Computed values

Within r2SCAN, Y2Pt2Zn (Immm) is found to have a lattice parameter along the a axis of 4.338 Å, a lattice constant b of 5.686 Å, a c lattice constant of 8.318 Å, a density ρ of 10.25 g/cc and an average nearest-neighbor distance ⟨d_NN⟩ of 2.741 Å.
ZrTa7 (P4/mmm) was studied in PET-OMat-S (machine-learned potential), where its elastic modulus C44 equals 32.04 GPa, its VRH Poisson's ratio equals 0.419, its isotropic aggregate V_P equals 3.635 km/s, its shear sound speed (polycrystalline) equals 1.358 km/s and its elastic Debye temperature θ_D equals 172.7 K.
RbCaSbCl6 (P312) was studied in MS-B86bl, where its V/N equals 37.6 Å^3/atom.
B4PAsSb2 (R3m) was studied in rSCAN, where its calculated lowest direct band-gap energy E_dir equals 1.381 eV.